Simulation summary

bcc W symmetric tilt Σ9 (114)/[1-10] GB with N solute, one solute atom per 0.85 nm² by DFT (PBEsol) (remark: only its sign in r2SCAN was checked against measurements) -> Rice-Wang ΔW_sep per solute, no solute migration to a better surface site after cleavage (< 0 embrittling) -0.57 eV
W in place of Si at the coincidence-lattice heterointerface of C54 TiSi2(001) and Si-terminated 3C-SiC(111), one solute atom per 0.59 nm², matched at 3:7 surface cells, rotated by 10.7°, SiC strained by 1.6% and 1%, with a the shortest axis and c the longest by r2SCAN meta-GGA (remark: this method missed its lab check; an idealized interface, with no sites tried inside the SiC) -> solute-induced change in the work of separation per solute atom in the Rice-Wang model, solute on the TiSi2 side after fracture (negative = embrittling) 0.79 eV, areal change in work of separation caused by the solute (negative if embrittling), solute on the TiSi2 fracture surface 0.21 J m⁻²